DFT results

We ran DFT (r2SCAN) on the (010) surface plane of Hf2 K1 S4 in Pmmn and found that its surface energy is 0.32 J/m2.
We ran DFT (r2SCAN) on the (211) surface plane of C2 Nb1 V3 in Imma and found that its surface energy is 2.70 J/m2.
When the (110) surface plane of Al2 Si1 Ta1 in I4/mmm is calculated with DFT (r2SCAN), the surface energy is 1.16 J/m2.
When the (110) surface plane of Al1 Be1 Ga1 Ge1 N4 in I-4 is calculated with DFT (r2SCAN), the surface energy is 3.52 J/m2.
When the (102) surface plane of N5 Ta1 Ti3 Y1 in Pmmn is calculated with DFT-PBEsol, the surface energy is 1.69 J/m2.
When the (210) surface of TlIn7P8 in F-43m is calculated with r2SCAN+rVV10, the surface energy is 0.99 J/m2.
When the (0001) surface of LiAlN in P-3m1 is calculated with DFT (r2SCAN), the surface energy is 0.30 J/m2.
We ran r2SCAN+rVV10 on the (0001) surface plane of N2 Sc2 Zr1 in P-3m1 and found that its surface energy is 1.70 J/m2.